Calculated properties

Formula; System; Theory; Remark; Energy change on reactant adsorption (adsorbed minus separated) [eV]; Energy of reaction ΔEr (reactants and products both separated) [eV]; ΔE_rxn (separated reactants → separated products, best site found) [eV]; pre-desorption reaction energy E_rxn (vs. separated reactants) [eV]; ΔE for desorption of the volatile product [eV]
α-cristobalite SiO2(101) surface with 4.9 single silanol groups/nm²; "reaction O-SiH3* + glycol → O-SiH2(OCH2CH2OH)* + H2 (co-reactant's ligand exchange; following O-H* + SiH3(NiPr2) → O-SiH3* + HNiPr2; the grafted Si is bonded to one O of the surface), lateral cell size 1.63 nm²"; rev-vdW-DF2//r2SCAN+rVV10; not checked against measurements; -0.98; -1.45; -1.57; -1.50; 0.05